Computed values

Compound & Symmetry & System & Method & Remark & Result \\
\hline
K₂TaAlO₆ & Fm3̄m, No. 225 & -1.5% [001] uniaxial strain & PET-OMat-S (machine-learned potential) & - & V/N 12.3 A^3/atom \\
C₂₀H₁₄N₂O₈ & P1̄, No. 2 & - & DD-RSH-CAM & - & calculated direct gap Eg,dir 4.025 eV \\
NbMoN₂ & R3̄m, No. 166 & - & r²SCAN & - & lattice parameter a 3.137 angstrom; unit-cell parameter c 14.70 angstrom; theoretical density 8.624 g/cm^3; mean nearest-neighbour distance 2.185 angstrom; shortest Mo nearest-neighbour distance 2.191 angstrom; d_max from Mo to its first coordination shell 2.191 angstrom \\
Ti5MoRu4 & P4/mmm & - & HSE & - & calculated bandgap energy 0.00 eV \\
Ir₂AgPt₃Ni₂Al₈ & Amm2, No. 38 & - & r²SCAN+rVV10 & - & near-Fermi-level density of states (DOS, window half-width ≈ 0.4 eV) 0.317 states/eV per atom \\
PbCd₂SnS₄ & Pmmm, No. 47 & - & PET-MAD-S 1.6 (machine-learned potential) & without LO-TO splitting & ω_max(Γ) 246 cm⁻¹ \\
Cd₂SnS₂Te & I4/mmm, No. 139 & - & r²SCAN & - & E_f -0.43 eV atom⁻¹ \\
ordered InTe₀.₅Se₀.₅ & - & 2D slab & HSE & - & calculated direct gap Eg,dir 1.917 eV \\